Calculated properties

* monoclinic TiSn6F16 (space group C2/c): r2SCAN+rVV10 shifted to the HSE06 gap zero-frequency electronic refractive index 1.80, high-frequency dielectric constant ε_∞ 3.25, n(589 nm) 1.85, long-wavelength birefringence 0.040, Δn(589 nm) 0.049, constringence 23
* CdGa2Br2Cl6 (space group P-3): r2SCAN+rVV10 shifted to the HSE06 gap zero-frequency electronic refractive index 1.77, high-frequency dielectric constant ε_∞ 3.14, n(589 nm) 1.81, long-wavelength birefringence 0.067, Δn(589 nm) 0.077, constringence 31
* monoclinic TlH2Br3 (space group C2/c): r2SCAN shifted to the HSE06 gap with spin–orbit coupling zero-frequency electronic refractive index 2.04, high-frequency dielectric constant ε_∞ 4.16, n(589 nm) 2.12, long-wavelength birefringence 0.276, Δn(589 nm) 0.308, constringence 19
* LaAgTeSe (space group P21/c): r2SCAN+rVV10 shifted to the HSE06 gap zero-frequency electronic refractive index 3.17, high-frequency dielectric constant ε_∞ 10.0, n(589 nm) 3.73, long-wavelength birefringence 0.198, Δn(589 nm) 0.238, direct-transition absorption onset at α = 1 × 10⁴ cm⁻¹ 1.29 eV
* monoclinic Tl3Y2BiSe6 (space group C2/m): r2SCAN shifted to the HSE06 gap with spin–orbit coupling zero-frequency electronic refractive index 3.18, high-frequency dielectric constant ε_∞ 10.1, n(589 nm) 4.04, long-wavelength birefringence 0.120, Δn(589 nm) 0.031, direct-transition absorption onset at α = 1 × 10⁴ cm⁻¹ 1.62 eV
* monoclinic Pb(SeH)Br (space group C2/m): r2SCAN+rVV10 shifted to the HSE06 gap zero-frequency electronic refractive index 2.44, high-frequency dielectric constant ε_∞ 5.95, n(589 nm) 2.63, long-wavelength birefringence 0.152, Δn(589 nm) 0.218, direct-transition absorption onset at α = 1 × 10⁴ cm⁻¹ 2.48 eV
* orthorhombic Bi2Ti2O7 (space group Ima2): r2SCAN shifted to the HSE06 gap with spin–orbit coupling zero-frequency electronic refractive index 2.45, high-frequency dielectric constant ε_∞ 5.98, n(589 nm) 2.57, long-wavelength birefringence 0.020, Δn(589 nm) 0.027, constringence 15
* marinite Li2Co(SO4)2: r2SCAN+U shifted to the HSE06 gap zero-frequency electronic refractive index 1.60, high-frequency dielectric constant ε_∞ 2.56, n(589 nm) 1.61, long-wavelength birefringence 0.008, Δn(589 nm) 0.009, constringence 69
* monoclinic Rb2Li2ZrSe4 (space group C2/m): r2SCAN+rVV10 shifted to the HSE06 gap zero-frequency electronic refractive index 2.40, high-frequency dielectric constant ε_∞ 5.76, n(589 nm) 2.67, long-wavelength birefringence 0.203, Δn(589 nm) 0.121, direct-transition absorption onset at α = 1 × 10⁴ cm⁻¹ 1.76 eV
* tetragonal Tl2HgSnS4 (space group I-42m): r2SCAN+rVV10 shifted to the HSE06 gap zero-frequency electronic refractive index 2.80, high-frequency dielectric constant ε_∞ 7.81, n(589 nm) 3.15, long-wavelength birefringence 0.183, Δn(589 nm) 0.131, direct-transition absorption onset at α = 1 × 10⁴ cm⁻¹ 2.35 eV
* tetragonal LiGaV4O8 (space group I-4): r2SCAN+U shifted to the HSE06 gap zero-frequency electronic refractive index 2.16, high-frequency dielectric constant ε_∞ 4.65, n(589 nm) 2.29, long-wavelength birefringence 0.124, Δn(589 nm) 0.202, constringence 7.6
* monoclinic TlCoTiS3 (space group P21/m): r2SCAN shifted to the HSE06 gap zero-frequency electronic refractive index 3.33, high-frequency dielectric constant ε_∞ 11.1, n(589 nm) 3.82, long-wavelength birefringence 0.675, Δn(589 nm) 1.100, direct-transition absorption onset at α = 1 × 10⁴ cm⁻¹ 1.16 eV